Calculated properties

W3Mo3B2P2 in Amm2, +2% biaxial strain in the (001) plane; DFT-PBEsol; lattice constant a 3.133 Å; lattice constant b 9.955 Å; lattice constant c 8.316 Å; density 11.82 g/cm³; mean distance to the nearest neighbour 2.245 Å; shortest distance from W to its first shell of neighbours 2.316 Å
TiO2 in #29, at 6 GPa; GFN1-xTB (tight binding); enthalpy relative to the fluorite structure -404.0 meV/atom
MoSeTe in P-3m1; DFT (LDA); electron effective mass 0.58 m_e
CuGaSiO4 in #9, under biaxial strain of +1% in the (001) plane; r2SCAN+D4 (remark: doubtful); hole mass (harmonic mean over directions) 5.317 m_e
HfSiC2 in #156, under biaxial strain of -1% in the (11-20) plane; optB88-vdW; electron effective mass 0.56 m_e
ordered W0.4Mo0.6 in #69; PET-OMAD-S (machine-learned potential) (remark: without LO-TO splitting); highest zone-center phonon 247 cm-1
Mg2HgSeTe2 in #156; DFT-PBEsol (remark: doubtful); volume 31.4 Å³/atom
Mg3SSeTe in P3m1, +0.5% uniaxial strain along [11-20]; HSE06@PBE; calculated band gap 2.15 eV